Computed values

monoclinic HfO2 (P21/c, no. 14), Lu substitutional on Hf neighboring a Zr substitutional on Hf (LuHf–ZrHf), charge +1, spin 1, about C1 symmetry, nucleus: Lu with 7 O at 2.13 to 2.43 Å, part of the defect, 2.25 Å from the atom with the most spin by DD-PBE0 on HSE06 geometries => spin density integrated over the atom's Voronoi cell 0.008 electrons
SiO2(101) (α-cristobalite, 4.9 single silanols/nm²), band of the C-H stretch of CH3 bonded to N (2 modes per cell) at the reacting site after the step O-HfCl3* + Me2NNH2 → O-HfCl2(NHNMe2)* + HCl (earlier: HfCl4 binds at O-H and loses Cl as HCl), 1.6 nm² per periodic cell by r2SCAN+rVV10 (remark: not checked against measurements; the product may have lower forms) => IR intensity per cell from the dynamic dipole normal to the surface 2.7 km/mol
wurtzite AlN with Zn on 16.7% of the cation sites and Ti on 16.7% of the cation sites, (0001) film at 0% biaxial strain, one quasi-random Al32Zn8Ti8N48 cell, uniform polarization reversal through the layered hexagonal structure by r2SCAN+rVV10 (remark: this method missed its lab check; real films switch at far lower fields) => E_c,int from the path's maximum slope, forward direction 28.7 MV/cm, E_c,int from the path's maximum slope, backward direction 27.7 MV/cm
a regular Si-Si bond near the interface of SiO2 on relaxed Si0.25Ge0.75(001), 0.7 Å into the Si0.25Ge0.75 from interface 2, total charge 0, reaction: Si-Si + HF → Si-F + H-Si by HISS (remark: one path at one site in one model; not checked against measurements) => forward reaction barrier 1.98 eV, back-reaction barrier, E_b,rev 1.99 eV, energy of reaction (final minus initial state) -0.01 eV
reaction Mo((CH3)3CN)2(N(CH3)2)2* → Mo(CH3C(CH2)(CH3)N)((CH3)3CN)(N(CH3)2)2* + H* on Mo/Si-terminated tetragonal MoSi2(110) by harmonic transition-state theory on RPBE//rev-vdW-DF2 (remark: the reactant is unbound in this method, so this means little) => log₁₀ of the forward rate constant k_f (s⁻¹) at 200 °C 2.7, log₁₀ of the forward rate constant k_f (s⁻¹) at 300 °C 4.4, log₁₀ of the forward rate constant k_f (s⁻¹) at 400 °C 5.6
Ru(10-10) surface carrying 6.5 adsorbed sulfur atoms per nm², with no termination before adsorption, reaction H2S(g) → S(surface) + H2(g), 0.92 nm² slab cell by rev-vdW-DF2//r2SCAN+rVV10 (remark: r2SCAN+rVV10 missed its lab check; r2SCAN+rVV10's magnetism here may be an artefact) => coverage-averaged reaction energy, 0 → this coverage -2.63 eV
wurtzite GaN (P63mc, no. 186), Ir substitutional on Ga (IrGa), charge -1, spin 3/2, about C3v symmetry, nucleus: Ga with 4 N at 1.91 to 1.95 Å, 3.25 Å from the atom with the most spin, mean of 3 alike by DD-PBE0 on HSE06 geometries => ⁶⁹Ga quadrupole coupling constant -10.5 MHz, spin density integrated over the atom's Voronoi cell 0.010 electrons
the reaction SiHCl3* → SiCl3* + H* on Ni/Si-terminated NiSi(111) precovered with 6.9 Cl per nm², 1.16 nm² cell by harmonic transition-state theory on r2SCAN+rVV10//rev-vdW-DF2 (remark: the same calculation in rev-vdW-DF2 missed its lab check on clean surfaces' barriers; the barrier may be too high, as the path starts above the reactants' lowest state; the layer rearranges into a higher form than its reference, and a lower one may exist; may be too fast, as any rise to the separated fragments isn't counted) => log₁₀ of the forward rate constant k_f (s⁻¹) at 200 °C 0.5, log₁₀ of the forward rate constant k_f (s⁻¹) at 300 °C 2.5, log₁₀ of the forward rate constant k_f (s⁻¹) at 400 °C 3.9, log10 of the reactive sticking coefficient at 300 °C, neglecting site blocking by the layer -10.3
free-standing (001) slab of monoclinic (P21/c) Hf0.5Zr0.5O2 with 6 cation layers, alternate Hf and Zr planes, 2×1 cell, no passivation, 2 Y for Hf and 1 V_O per 53 Å² of cell area, dopants in the topmost cation layer of the face with the lower vacuum level before doping by r2SCAN+rVV10 (remark: not checked against measurements) => average bond-vector distortion on doping, cation layer 1 counted from the higher-vacuum-level face of the undoped film 0.02 angstrom, average bond-vector distortion on doping, cation layer 2 counted from the higher-vacuum-level face of the undoped film 0.02 angstrom, average bond-vector distortion on doping, cation layer 3 counted from the higher-vacuum-level face of the undoped film 0.03 angstrom, average bond-vector distortion on doping, cation layer 4 counted from the higher-vacuum-level face of the undoped film 0.07 angstrom, average bond-vector distortion on doping, cation layer 5 counted from the higher-vacuum-level face of the undoped film 0.17 angstrom, average bond-vector distortion on doping, cation layer 6 counted from the higher-vacuum-level face of the undoped film 0.67 angstrom
monoclinic ZrO2 (P21/c, no. 14), Sc substitutional on Zr neighboring an Y substitutional on Zr (ScZr–YZr), charge -1, spin 1/2, about C1 symmetry, nucleus: O with 2 Zr at 2.00 to 2.12 Å and 1 Y at 2.17 Å, 2.9 Å from the atom with the most spin by r2SCAN on HSE06 geometries (remark: this charge is never the stable one; in a test radical the isotropic part was over 25% off the all-electron value) => ¹⁷O isotropic hyperfine coupling constant -7.49 MHz, axial component of the ¹⁷O hyperfine tensor, (A∥ − A_iso)/2 -6.37 MHz
HfZrO4 (Pc, no. 7), Al substitutional on Hf neighboring a Ta substitutional on Hf (AlHf–TaHf), polar orthorhombic phase, Hf and Zr in alternate (001) planes, charge +1, spin 1/2, about C1 symmetry, nucleus: Al with 6 O at 1.91 to 1.98 Å, part of the defect, 1.95 Å from the atom with the most spin by DD-PBE0 on HSE06 geometries => ²⁷Al C_Q 3.29 MHz, spin density integrated over the atom's Voronoi cell -0.009 electrons
an extra Y atom in hydrogenated amorphous silicon carbide (SiC:H) with 42% H, charge 0, mean over cells' lowest sites by r2SCAN (remark: the glass is a bond-switching model; charge or spin leaves the guest in some cells) => total magnetic moment 1 Bohr magnetons
zinc-blende GaAs (F-43m), Cu on Ga's site next to Ga on As's site, in its lowest form at each charge by DD-r2SCAN (remark: the spin is unsure) => (1−/0) level relative to the valence band maximum 0.39 eV, pressure derivative of the (0/-1) level position above the valence-band maximum -12 meV/GPa, linear pressure coefficient of E_CBM − ε(0/-1) 126 meV/GPa
interstitial Si near the interface of Si4O5N2 on Si(001), 1.6 Å into the Si from interface 1, bonded to 5 Si at charge +2, bonded to 4 Si at charge -1 by HSE06 (remark: one site in one model; the defect moves or rebonds away from this site; this method missed its lab check) => energy of the +1/0 charge transition level above the valence-band maximum of silicon 0.35 eV, trap depth below the Si conduction band, +1/0 transition 0.78 eV, +1/0 CTL referenced to the VBM of amorphous Si4O5N2 2.85 eV, trap depth below the conduction band of amorphous Si4O5N2, +1/0 transition 3.15 eV
bare TiN(100), C atom (in C4H10N; bonded to 3 H and C; one of 2 alike) of the adsorbed product of the step SiH2(NEt2)2 → SiH2(NEt2)* + NEt2*, coverage 0.86 per nm² by r2SCAN+rVV10 (remark: the program warned about the relaxation's electronic state; the product may have lower forms) => internuclear distance of the carbon-hydrogen bond 1.09 angstrom, bond length d(C-C) 1.53 angstrom, height z (z = 0 at the top heavy atom of the adsorbate-free surface) 3.5 angstrom
amorphous Ga-Zn oxide (Ga:Zn = 1:5), Zn atom (bonded to 4 O; 3.79 Å from the defect) at an O vacancy (charge 0; the missing O was bonded to 1 Ga and 2 Zn; nearest metals Zn at 1.6 Å, Zn at 1.6 Å, Ga at 1.6 Å, Zn at 3.2 Å and Zn at 3.4 Å) by r2SCAN (remark: not checked against measurements; a learned potential made the glass; with the core hole its sign may differ) => initial-state zinc 1s core-electron binding energy minus its mean value in the film without defects -0.04 eV, defect-induced initial-state shift in the Zn 1s binding energy of the same atom 0.05 eV